PBEsol ΔSCF on r²SCAN+rVV10 geometries predicts that a surface Hf atom (bonded to 3 O and 4 F, and to F of the adsorbate; 2.2 Å below the adsorbate-free surface's top heavy atom) beside intact adsorbed WF6 on fluorinated monoclinic HfO2(-111), with 18.3 F per nm² (coverage 0.76 per nm²) (remark: its lab check passed, but had no case like this; the surface is metastable, as it has a lower form; a bond of the surface opens; less sure for a transition metal in a compound) has a Hf 4f7/2 chemical shift referenced to the substrate's own Hf 4f7/2 line of 1.04 eV.